First-principles data

formula; space group; case; theory; remark; result
Al; No. 225; free-standing (100) slab, 2.99 nm thick,, 15 ML thick; r2SCAN; not checked against measurements; "excess energy over the bulk crystal (0 K) 0.071 eV/atom; excess energy per nominal surface area (0 K) 1.07 J/m²"
Mo; No. 229; suspended 0.6 nm diameter [110]-oriented nanowire, periodic cell containing 8 atoms; PBEsol on rescaled r²SCAN geometries; not checked against measurements; "excess energy over the bulk crystal (0 K) 2.164 eV/atom; excess energy per nominal surface area (0 K) 3.36 J/m²"
Ta; No. 229; suspended 0.98 nm diameter [111]-oriented nanowire, periodic cell containing 12 atoms; r2SCAN; "not checked against measurements; magnetic here, unlike the bulk, perhaps spuriously"; "excess energy over the bulk crystal (0 K) 1.257 eV/atom; excess energy per nominal surface area (0 K) 2.73 J/m²"
TiSi2; No. 63; suspended 0.55 nm diameter [001]-oriented nanowire, 6 atoms/cell, cell formula Ti2Si4; RPBE on rescaled r²SCAN geometries; not checked against measurements; "excess energy over the bulk crystal (0 K) 0.972 eV/atom; excess energy per nominal surface area (0 K) 1.48 J/m²"
CuAl2; No. 140; suspended 0.62 nm diameter [110]-oriented nanowire, 18 atoms/cell, cell formula Al12Cu6; r2SCAN; "not checked against measurements; magnetic here, unlike the bulk, perhaps spuriously"; "excess energy over the bulk crystal (0 K) 0.927 eV/atom; excess energy per nominal surface area (0 K) 1.61 J/m²"
W; No. 229; suspended 0.44 nm diameter [100]-oriented nanowire, periodic cell containing 3 atoms; PBEsol on rescaled r²SCAN geometries; not checked against measurements; "excess energy over the bulk crystal (0 K) 3.514 eV/atom; excess energy per nominal surface area (0 K) 3.91 J/m²"
IrAl; No. 221; suspended 0.44 nm diameter [111]-oriented nanowire, 6 atoms/cell, cell formula Al3Ir3; r2SCAN; "not checked against measurements; magnetic here, unlike the bulk, perhaps spuriously"; "excess energy over the bulk crystal (0 K) 2.058 eV/atom; excess energy per nominal surface area (0 K) 2.73 J/m²"
NiSi2; No. 225; free-standing (100) slab, 2.87 nm thick,, 21 atomic planes thick, silicon outermost on each side; r2SCAN; not checked against measurements; "excess energy over the bulk crystal (0 K, surplus atoms referred to diamond Si) 0.093 eV/atom; excess energy per nominal surface area (0 K, surplus atoms referred to diamond Si) 1.65 J/m²"
NiAl; No. 221; free-standing (100) slab, 1.86 nm thick,, 13 atomic planes thick, aluminum outermost on each side; RPBE on rescaled r²SCAN geometries; not checked against measurements; "excess energy over the bulk crystal (0 K, surplus atoms referred to Al metal) 0.105 eV/atom; excess energy per nominal surface area (0 K, surplus atoms referred to Al metal) 1.29 J/m²"
WC; No. 187; free-standing (10-10) slab, 1.26 nm thick,, thickness: 10 atomic layers, surfaces: nonequivalent, top termination: C; r2SCAN; "not checked against measurements; magnetic here, unlike the bulk, perhaps spuriously"; "excess energy over the bulk crystal (0 K) 0.404 eV/atom; excess energy per nominal surface area (0 K) 3.91 J/m²"
NbSi2; No. 180; free-standing (0001) slab, 0.88 nm thick,, 4 ML thick; RPBE on rescaled r²SCAN geometries; not checked against measurements; "excess energy over the bulk crystal (0 K) 0.439 eV/atom; excess energy per nominal surface area (0 K) 2.08 J/m²"
RuSi; No. 221; free-standing (100) slab, 0.73 nm thick,, 5 atomic planes thick, silicon outermost on each side; RPBE on rescaled r²SCAN geometries; not checked against measurements; "excess energy over the bulk crystal (0 K, surplus atoms referred to diamond Si) 0.418 eV/atom; excess energy per nominal surface area (0 K, surplus atoms referred to diamond Si) 1.92 J/m²"
Os; No. 194; free-standing (0001) slab, 3.02 nm thick,, 14 ML thick; r2SCAN; not checked against measurements; "excess energy over the bulk crystal (0 K) 0.185 eV/atom; excess energy per nominal surface area (0 K) 3.18 J/m²"
Pt; No. 225; suspended 0.86 nm diameter [100]-oriented nanowire, periodic cell containing 15 atoms; RPBE on rescaled PBEsol geometries; not checked against measurements; "excess energy over the bulk crystal (0 K) 0.796 eV/atom; excess energy per nominal surface area (0 K) 1.75 J/m²"
Rh; No. 225; free-standing (100) slab, 0.95 nm thick,, 5 ML thick; r2SCAN; not checked against measurements; "excess energy over the bulk crystal (0 K) 0.474 eV/atom; excess energy per nominal surface area (0 K) 2.62 J/m²"
RhAl; No. 221; free-standing (110) slab, 2.32 nm thick,, 11 ML thick; r2SCAN; not checked against measurements; "excess energy over the bulk crystal (0 K) 0.140 eV/atom; excess energy per nominal surface area (0 K) 1.96 J/m²"
NbP; No. 109; suspended 0.78 nm diameter [100]-oriented nanowire, 10 atoms/cell, cell formula Nb5P5; r2SCAN; not checked against measurements; "excess energy over the bulk crystal (0 K) 1.038 eV/atom; excess energy per nominal surface area (0 K) 2.02 J/m²"
CoSi2; No. 225; free-standing (111) slab, 0.92 nm thick,, 9-atomic-layer slab, Si-terminated on both sides, unrelaxed spacing of 0.77 Å to the subsurface Co layer; PBEsol on rescaled r²SCAN geometries; not checked against measurements; "excess energy over the bulk crystal (0 K) 0.303 eV/atom; excess energy per nominal surface area (0 K) 1.79 J/m²"
Ru; No. 194; suspended 0.8 nm diameter [0001]-oriented nanowire, periodic cell containing 16 atoms; RPBE on rescaled r²SCAN geometries; not checked against measurements; "excess energy over the bulk crystal (0 K) 1.310 eV/atom; excess energy per nominal surface area (0 K) 3.05 J/m²"
Co; No. 225; free-standing (111) slab, 1.2 nm thick,, 6 ML thick; RPBE on rescaled PBEsol geometries; not checked against measurements; "excess energy over the bulk crystal (0 K) 0.206 eV/atom; excess energy per nominal surface area (0 K) 1.82 J/m²"
Ag; No. 225; suspended 1.31 nm diameter [111]-oriented nanowire, periodic cell containing 55 atoms; r2SCAN; not checked against measurements; "excess energy over the bulk crystal (0 K) 0.370 eV/atom; excess energy per nominal surface area (0 K) 1.12 J/m²"
Au; No. 225; free-standing (111) slab, 1.19 nm thick,, 5 ML thick; RPBE on rescaled r²SCAN geometries; not checked against measurements; "excess energy over the bulk crystal (0 K) 0.099 eV/atom; excess energy per nominal surface area (0 K) 0.52 J/m²"
IrSi; No. 62; suspended 0.42 nm diameter [001]-oriented nanowire, 6 atoms/cell, cell formula Ir3Si3; PBEsol on rescaled r²SCAN geometries; "not checked against measurements; partly reconstructed from the ideal cut"; "excess energy over the bulk crystal (0 K) 2.047 eV/atom; excess energy per nominal surface area (0 K) 2.42 J/m²"
PtSi; Pnma; free-standing 1.08 nm thick (010) film, 6 atomic layers; r2SCAN; not checked against measurements; "excess energy over the bulk crystal (0 K) 0.271 eV/atom; excess energy per nominal surface area (0 K) 1.56 J/m²"
TaAs; No. 109; suspended 0.6 nm diameter [110]-oriented nanowire, 8 atoms/cell, cell formula Ta4As4; r2SCAN; "not checked against measurements; partly reconstructed from the ideal cut"; "excess energy over the bulk crystal (0 K) 0.685 eV/atom; excess energy per nominal surface area (0 K) 0.95 J/m²"
PtAl; P213; free-standing 1.03 nm thick (110) film, 18 atomic layers, both faces Al-terminated and cut 0.65 Å above the next Al/Pt layer; RPBE on rescaled r²SCAN geometries; not checked against measurements; "excess energy over the bulk crystal (0 K) 0.280 eV/atom; excess energy per nominal surface area (0 K) 1.56 J/m²"
Ir; No. 225; suspended 0.84 nm diameter [100]-oriented nanowire, periodic cell containing 15 atoms; PBEsol on rescaled r²SCAN geometries; "not checked against measurements; the relaxation wasn't fully converged"; "excess energy over the bulk crystal (0 K) 1.588 eV/atom; excess energy per nominal surface area (0 K) 3.78 J/m²"
TiN; No. 225; suspended 1.21 nm diameter [110]-oriented nanowire, 36 atoms/cell, cell formula Ti18N18; r2SCAN; "not checked against measurements; magnetic here, unlike the bulk, perhaps spuriously"; "excess energy over the bulk crystal (0 K) 0.532 eV/atom; excess energy per nominal surface area (0 K) 2.70 J/m²"
MoP; P-6m2; free-standing 1.2 nm diameter [10-10] nanowire, 44 atoms per repeat, as Mo22P22; r2SCAN; "not checked against measurements; magnetic here, unlike the bulk, perhaps spuriously"; "excess energy over the bulk crystal (0 K) 0.753 eV/atom; excess energy per nominal surface area (0 K) 2.51 J/m²"
CoSi; No. 198; free-standing (100) slab, 0.66 nm thick,, 12 atomic layers, both surfaces Co/Si-terminated and cleaved 0.87 Å above the next Co/Si layer; PBEsol on rescaled r²SCAN geometries; not checked against measurements; "excess energy over the bulk crystal (0 K) 0.454 eV/atom; excess energy per nominal surface area (0 K) 2.27 J/m²"
CoAl; No. 221; suspended 0.84 nm diameter [111]-oriented nanowire, 24 atoms/cell, cell formula Al12Co12; RPBE on rescaled PBEsol geometries; not checked against measurements; "excess energy over the bulk crystal (0 K) 0.795 eV/atom; excess energy per nominal surface area (0 K) 2.29 J/m²"
WSi2; No. 139; free-standing (110) slab, 1.14 nm thick,, 5 ML thick; RPBE on rescaled r²SCAN geometries; not checked against measurements; "excess energy over the bulk crystal (0 K) 0.321 eV/atom; excess energy per nominal surface area (0 K) 2.13 J/m²"